PW6B95-D3(BJ)//ωB97X-D3(BJ) run on gas-phase protolysis Ru(CH3)Cp(CO)2 + CH3CH2OH → Ru(CH3CH2O)Cp(CO)2 + CH4 (remark: the same calculation in ωB97M-V missed its lab check on transition metals' reaction enthalpies) finished: reaction enthalpy at 298 K = -0.1 kJ/mol
PW6B95-D3(BJ)//ωB97X-D3(BJ) run on ScHCl₂ + H₂ → ScH₂Cl + HCl (gas-phase protonolysis) (remark: the same calculation in ωB97M-V missed its lab check on transition metals' reaction enthalpies) finished: reaction enthalpy at 298 K = 219.3 kJ/mol
ωB97M-V//ωB97X-D3(BJ) run on gas-phase abstraction Ru(C2H5)Cp(CO)2 + Br → Ru(CH3CH)Cp(CO)2 + HBr (remark: this method missed its lab check on transition metals' reaction enthalpies) finished: reaction enthalpy at 298 K = 45.8 kJ/mol, Gibbs energy of reaction at 100 °C and 1 bar = 32.0 kJ/mol, Gibbs energy of reaction at 200 °C and 1 bar = 28.2 kJ/mol, Gibbs energy of reaction at 300 °C and 1 bar = 24.4 kJ/mol, Gibbs energy of reaction at 400 °C and 1 bar = 20.6 kJ/mol
CCSD(T)//ωB97X-D3(BJ) run on ReCl₅ + N₂H₄ → Re(NH₂NH)Cl₄ + HCl (gas-phase protonolysis) (remark: the same calculation in ωB97M-V missed its lab check on transition metals' reaction enthalpies; strong spin-orbit coupling is left out) finished: reaction enthalpy at 298 K = -86.7 kJ/mol
r²SCAN-D4//ωB97X-D3(BJ) run on HfH₃F + H₂ → HfH₄ + HF (gas-phase protonolysis) (remark: the same calculation in ωB97M-V missed its lab check on transition metals' reaction enthalpies) finished: reaction enthalpy at 298 K = 254.8 kJ/mol
CCSD(T)//ωB97X-D3(BJ) run on SiHCl₃ + CH₃C(O)OH → SiCl₃OC(CH₃)(O) + H₂ (gas-phase protonolysis) finished: reaction enthalpy at 298 K = -79.4 kJ/mol
CCSD(T)//ωB97X-D3(BJ) run on insertion reaction RuF₅ + SiF₂ → Ru(SiF₃)F₄ in the gas phase (remark: the same calculation in ωB97M-V missed its lab check on transition metals' reaction enthalpies; a species has a lower, rearranged form) finished: reaction enthalpy at 298 K = -431.1 kJ/mol
PBE0-D3(BJ)//ωB97X-D3(BJ) run on gas-phase addition Mo((CH3)3CN)2Cl2 + Si2H6 → Mo(SiH3NC(CH3)3)((CH3)3CN)(SiH3)Cl2 (remark: not checked against measurements) finished: reaction enthalpy at 298 K = -53.0 kJ/mol
CCSD(T)//ωB97X-D3(BJ) run on the gas-phase protolysis TaH3(CH3O)2 + H2 → TaH4(CH3O) + CH3OH (remark: the same calculation in ωB97M-V missed its lab check on transition metals' reaction enthalpies) finished: reaction enthalpy at 298 K = 209.8 kJ/mol
CCSD(T)//ωB97X-D3(BJ) run on ligand redistribution BBr₃(g) + Al(CH₃)₂Cl(g) → BBr₂Cl(g) + Al(CH₃)₂Br(g) (remark: not checked against measurements) finished: reaction enthalpy at 298 K = -8.0 kJ/mol
r²SCAN-D4//ωB97X-D3(BJ) run on the gas-phase protolysis Ni(CH2CHCH2)Cp + CH3SH → Ni(CH2CHCH2)(CH3S) + CpH (remark: the same calculation in ωB97M-V missed its lab check on transition metals' reaction enthalpies) finished: reaction enthalpy at 298 K = 84.0 kJ/mol
PBE0-D3(BJ)//ωB97X-D3(BJ) run on the gas-phase abstraction Ru(MeCp)2 + Cl → Ru(cyclo[C(CH2)CHCHCHCH])(MeCp) + HCl (remark: the same calculation in ωB97M-V missed its lab check on transition metals' reaction enthalpies) finished: reaction enthalpy at 298 K = -48.8 kJ/mol